Simulation summary

Cr2GaC MAX phase (space group P63/mmc), +1.5% uniaxial strain along [1-100]
functional: MACE-MPA-0 (machine-learned potential)
V/N: 11.3 A^3/atom

KPb2PCl2 (space group P-6m2)
functional: DFT-r2SCAN
V/N: 29.0 A^3/atom

Ga6Ir6Mg (space group P6/mmm, #191), at p = 8 GPa
functional: DFT-PBEsol
V/N: 15.1 A^3/atom

TiMoAl4 (space group F222)
functional: DFT (LDA)
magnetic moment per atom: 0.07 μB per atom